Compound & Symmetry & Case & Theory & Remark & Binding energy Eb of the defect pair (negative for attraction) [eV] \\
\hline
Ta3Co6AsP5 & P31c, trigonal & dopants far apart & HSE03 & doubtful: it includes the strain energy of another functional's geometry & -0.038 \\
BeSe8 & P1, triclinic & dopants far apart & HSE12s & doubtful: it includes the strain energy of another functional's geometry & -0.914 \\
Be3Cd12As2Se13 & P1, triclinic & dopants on nearby sites & LDA & doubtful: it includes the strain energy of another functional's geometry & -0.996 \\
V8CdIr7 & C2/m, monoclinic & dopants far apart & TM & doubtful: it includes the strain energy of another functional's geometry & 0.235 \\